Simulation summary

Sc5SiSe2S2 (C2/m) was studied in WC, where its density of states within about 0.4 eV of the Fermi energy equals 0.460 states/eV per atom.